According to HSE, Pd2SbSc (P63/mmc) has a density of electronic states g(E) within roughly 0.4 eV on either side of the Fermi level of 0.450 states/eV per atom and a ΔE (vs. Fm-3m phase) of 67.12 meV per atom.
According to PET-MAD-S 1.6 (machine-learned potential), As3HfLaMg (P21/m) has a compression modulus of 65 GPa.